Computed values

Q: What does MS-PBEl give for rhombohedral Al3In5P4Sb4 (space group R3m) (remark: doubtful: it includes the strain energy of another functional's geometry)?
A: The ΔHf is -0.2 eV/atom.

Task: estimate the HSE06 result for tetragonal Ca3SbIBr2 (space group P4/mmm).
Answer: ΔHf -1.8 eV/atom

Task: estimate the PBEsol result for orthorhombic Ti-Nb-Cu-Al compound TiNbCu3Al (space group Amm2) (on the lattice of TiNbRu3Al).
Answer: calculated energy gap 0.0 eV

Q: What does PBEsol give for rhombohedral Bi (space group R-3m) (-1.5% uniaxial strain along [1-100])?
A: The minimum optical phonon frequency ω_min at the Γ point (imaginary modes negative) is 66.49 cm-1.